- Sc₃GaN₄ in I4/mmm, No. 139, at 10 GPa: r²SCAN computed minimum vertical band gap 0.907 eV
- Ge₅Si₃ in R3m, No. 160: HSEsol computed minimum vertical band gap 1.354 eV
- NaBiTe2 in R-3m: rev-vdW-DF2 computed minimum vertical band gap 1.283 eV
- Rb₄STe in R-3m, No. 166: PBEsol computed minimum vertical band gap 1.903 eV